When the gas-phase dissociation NEt3 → CH3CH2N(CH2)CH2CH3 + CH3 (parent molecule: triethylamine) is calculated with ωB97M-V//ωB97X-D3(BJ) (remark: not checked against measurements), the bond dissociation energy at 0 K is 3.36 eV. We ran rev-vdW-DF2//r²SCAN+rVV10 on the reaction Ni(N2H4)2* + 2 Cl* → Ni vacancy + NiCl2(N2H4)2(g) at a top Ni atom (originally bonded to 5 Cl) on NiCl2(10-14) (1.44 nm² cell) (remark: not checked against measurements; another spin state is close in energy) and found that its desorption energy of the etch product is 2.60 eV. We ran r²SCAN+rVV10 on the reaction SiH2* → SiH* + H* (decomposition of an adsorbed fragment; the group's H moves to a surface Si atom that is two bonds from its site) bridging the two atoms of one dimer (Si and Si) on otherwise clean Si(001)-2×1 with in-plane strain ε∥ = −1.5% (surface cell area 2.29 nm²) (remark: not checked against measurements; the path was followed in a higher electronic state) and found that its reaction energy is 0.09 eV. We ran CCSD(T)//ωB97X-D3(BJ) on the gas-phase EI fragmentation pathway SbOBr2 + e⁻ → SbBr2 + O⁺ + 2e⁻ (remark: not checked against measurements) and found that its thermochemical threshold energy at 0 K is 16.41 eV. We ran PBE0-D3(BJ)/SMD//B3LYP-D4 with 12 explicit outer waters on the aqueous half-reaction [MoO(H2O)5]²⁺ + H⁺ + e⁻ ⇌ [Mo(OH)(H2O)5]²⁺ (remark: the method's mean absolute error on like measurements is 0.19 V; a structure keeps a stray imaginary mode) and found that its standard reduction potential vs SHE is 0.43 V. When the gas-phase dissociation SiCl3(dmp) → SiCl2(dmp) + Cl (dmp: 3-dimethylaminopropyl) is calculated with PBE0-D3(BJ)//ωB97X-D3(BJ) (remark: not checked against measurements), the bond dissociation energy at 0 K is 4.37 eV. We ran ωB97M-V/SMD//B3LYP-D4 on the aqueous reaction of HF with Si(NH2)2(OH)–NHSiH3 (a molecular model of silicon nitride) to cleave the Si–N linkage (3 added explicit waters, c(etchant) = 1 mol/L, along the associative path) (remark: this method missed its lab check; the change with temperature is unreliable; probably overstates the barrier, as another protonated group would leave first; ωB97M-V's Si-N barriers are far below those from measured etch rates) and found that its Gibbs energy barrier at 80 °C (largest rise from the reactants or any minimum reached first) is 54.0 kJ/mol and its log10 of the Eyring rate per bond in s⁻¹ (80 °C, 1 mol/L of etchant) is 4.9. When an O atom (bonded to 2 Ga and 1 Zn; 2.90 Å from the defect) at an O vacancy (charge 0; the missing O was bonded to 1 In, 2 Ga and 1 Zn; nearest metals Ga at 1.6 Å, In at 2.1 Å, Ga at 2.2 Å, Zn at 2.5 Å and Ga at 2.9 Å) in low-density amorphous InGaZnO4 (4.75 g/cm³) is calculated with r2SCAN (remark: such values missed their lab check; a learned potential made the glass), the quadrupole coupling C_Q of ¹⁷O is 5.68 MHz and the field-gradient asymmetry η is 0.46. When a 5-atom Ni cluster on monolayer WS2 (lowest heaped or upright form) is calculated with r²SCAN+rVV10, the shortest Ni-Ni distance within the cluster is 2.33 Å, the shortest distance to a surface S atom is 2.06 Å, the net Bader charge on the cluster is 1.18 e, the net Hirshfeld spin moment on the cluster is 0.4 μB and the adhesion energy against the free cluster frozen in this shape (positive if bound) is 7.72 eV. We ran rev-vdW-DF2 on the reaction C2H2* → CHC* + H* on Si-terminated CoSi2(111) and found that its C-H distance in the transition state (breaking bond) is 1.81 Å, its magnitude of the transition state's imaginary frequency (rigid slab) is 918 cm-1, its net Bader charge on the adsorbate in the transition state is -1.88 e and its zero-point correction to the forward barrier is -0.17 eV. We ran HSE06 on r²SCAN geometries on a Zn atom (neighbours O at 1.96, 1.97, 2.14, 2.14 and 2.15 Å; nearest metal Zn at 2.85 Å; 4.08 Å from the defect) at interstitial H (charge 0; as H on metal; nearest metals Zn at 1.7 Å, Zn at 1.7 Å, In at 3.0 Å, Ga at 3.3 Å and Zn at 3.7 Å) in amorphous In-Ga-Zn oxide (In:Ga:Zn = 5:1:6) (remark: a learned potential made the glass; the structure isn't a minimum in HSE06; the isotropic part lacks core polarization; this form is never the stable one in HSE06) and found that its isotropic ⁶⁷Zn hyperfine coupling is -12.4 MHz, its principal ⁶⁷Zn hyperfine value (smallest in size) is -11.3 MHz, its principal ⁶⁷Zn hyperfine value (middle in size) is -11.7 MHz and its principal ⁶⁷Zn hyperfine value (largest in size) is -14.1 MHz. When an O atom (bonded to 2 In and 2 Zn; 3.18 Å from the defect) at an O vacancy (charge 0; the missing O was bonded to 2 In and 1 Zn; nearest metals Zn at 1.6 Å, In at 1.9 Å, In at 2.3 Å, Zn at 2.7 Å and Zn at 3.1 Å) in amorphous In-Zn oxide (In:Zn = 1:3) is calculated with r2SCAN (remark: such values missed their lab check; a learned potential made the glass; it may ionize in a larger cell; the sign means little, as η is near 1), the quadrupole coupling C_Q of ¹⁷O is -1.15 MHz and the field-gradient asymmetry η is 0.99. We ran PBE0-D3(BJ) on gaseous La(SH)3 and found that its La-S distance (centre to ligand) is 2.685 Å, its intrinsic atomic orbital charge on the central La is 1.06 e and its Bader charge on the central La is 1.95 e. We ran ωB97M(2)//PBE0-D3(BJ) on the gas-phase reaction Mo(iPr)F5 → MoF5 + iPr and found that its bond dissociation enthalpy at 298 K is 115.3 kJ/mol. We ran PBEsol ΔSCF on HSE06+D3(BJ) geometries on an Al atom (bonded to 5 O at 1.81 to 2.12 Å; 3.0 Å into the amorphous Al2O3 from the interface) in a stack of amorphous Al2O3 on SnO(001) (remark: atoms' shifts narrowly missed their lab check; one small model of the interface; the frozen core made Al's shifts 12% off in test molecules) and found that its core-level Al 2p binding-energy shift (relative to the mean line inside the amorphous Al2O3) is -0.05 eV, its initial-state part of the Al 2p shift (relative to the mean line inside the amorphous Al2O3) is 0.10 eV and its final-state (screening) part of the Al 2p shift (relative to the mean line inside the amorphous Al2O3) is -0.15 eV. We ran DD-PBE0 on the nitrogen-on-oxygen substitutional defect in amorphous indium-gallium-zinc oxide (In:Ga:Zn molar ratio of 1:4:1) (averaged across sites) (remark: a learned potential made the glass; not checked against measurements, and a related check on crystals missed; a single hole may be bound too weakly) and found that its transition level below conduction band (+1/0) is 1.58 eV, its transition level below conduction band (0/-1) is 1.52 eV, its transition level above valence band (+1/0) is 2.53 eV and its transition level above valence band (0/-1) is 2.59 eV. When C on Si's site next to Ga on Si's site in α-quartz SiO2 (space group P3221) (charge 0, spin 1/2, about C1 symmetry) is calculated with DD-PBE0 on HSE06 geometries, the net spin on all the C atoms is 0.00 electrons, the net spin on all the Ga atoms is 0.00 electrons, the net spin on all the O atoms is 1.00 electrons and the net spin on all the Si atoms is 0.00 electrons. We ran rev-vdW-DF2 on Ni(cyclo[C(CHCH3)CHCHCHCH])(EtCp) adsorbed on Si-terminated NiSi2(111) and found that its net Bader charge on the adsorbate is -1.02 e, its work function change on adsorption (one adsorbate per 1.54 nm²) is -0.58 eV and its highest harmonic wavenumber of the adsorbate is 3145 cm-1. We ran transition-state theory on r²SCAN+rVV10 with PBEsol's prefactor on a single Ru adatom at an A step (with a square microfacet), with Mg in every third site of its edge, of Ru(0001) (remark: this method missed its lab check on barriers; the adatom is metastable, as it's lower once it enters or rearranges the surface; the slab's magnetism may be an artefact; the added element's arrangement is assumed) and found that its rate per path of hopping along the step's foot (25 °C) is 3.6e-13 s⁻¹, its rate per path of hopping along the step's foot (100 °C) is 4.2e-08 s⁻¹, its rate per path of hopping along the step's foot (250 °C) is 0.025 s⁻¹ and its rate per path of hopping along the step's foot (400 °C) is 39 s⁻¹. We ran PW6B95-D3(BJ)//ωB97X-D3(BJ) on the prereactive complex in the gas-phase abstraction reaction of H atoms with IrH(CO)4 forming Ir(CO)4 and H2 (spin multiplicity 2) (remark: not checked against measurements; strong spin-orbit coupling is left out) and found that its enthalpy at 298 K relative to the separated reactants is 0.1 kJ/mol. We ran scalar-relativistic r²SCAN on a two-atom system of uncharged Y and Xe in free space (lowest state found, referenced to the free atoms) (remark: not checked against measurements) and found that its interaction energy (2.4 Å apart) is 2.402 eV, its interaction energy (2.6 Å apart) is 1.203 eV, its interaction energy (2.8 Å apart) is 0.605 eV, its interaction energy (3 Å apart) is 0.310 eV, its interaction energy (3.25 Å apart) is 0.138 eV and its interaction energy (3.5 Å apart) is 0.060 eV. We ran r²SCAN + one-dimensional multiphonon theory with HSE06 coupling on B at an interstitial site in baddeleyite-type HfO2 (M_tot = 0 μ_B at q = +3, M_tot = 1 μ_B at q = +2, metastable state at q = +2) (remark: one charge is never the lowest (negative U); from an extrapolated curve; near or past the s-wave limit, so it only shows fast capture; such values missed their lab check badly, and real capture can be far faster) and found that its direct multiphonon capture cross-section at 300 K (electron capture at charge +3) is 1.7e-13 cm². When N at an interstitial site in Zr (space group P6_3/mmc) (NH3 and H2 partial pressures of 1 bar each, compound formation neglected) is calculated with PBEsol on rescaled r²SCAN geometries (remark: the same calculation in r2SCAN missed its lab check on heats of solution; beyond the dilute limit, so only a formal value), the log10 of the solubility in N atoms per host atom (100 °C) is 43.7, the log10 of the solubility in N atoms per host atom (400 °C) is 24.8 and the log10 of the solubility in N atoms per host atom (800 °C) is 16.3. We ran LC-ωPBE-D3(BJ)/SMD//B3LYP-D4 with no outer waters on the aqueous conversion of [Hg(C2H7NO)(H2O)3]²⁺ (roughly trigonal bipyramidal, singlet, ligand bound by 1 alcohol OH and 1 amine N, protonated at coordinated alcohol O) to [Hg(C2H7NO)(H2O)2]²⁺ (seesaw, singlet, ligand bound by 1 alcohol OH and 1 amine N, protonated at coordinated alcohol O) (balanced by liquid water; ligand, in any protonation state: ethanolamine) (remark: not checked against measurements) and found that its standard Gibbs energy change at 25 °C is -4.5 kJ/mol.